At the GGA-PBEsol level, Cr3Si in Pm-3n (remark: without LO-TO splitting) shows a top optical phonon of 426 cm-1.
According to GGA-PBEsol, Al₃As₂Sb in P3m1, #156 (at 1 GPa) (remark: without LO-TO splitting) has a top optical phonon of 379 cm-1.
At the GGA-PBEsol level, HfMnPtRh in F-43m, #216 (remark: without LO-TO splitting) shows a top optical phonon of 193 cm-1.
At the GGA-PBEsol level, BaSrBi₂O₂S₃ in Cm, #8 (remark: without LO-TO splitting) shows a top optical phonon of 548 cm-1.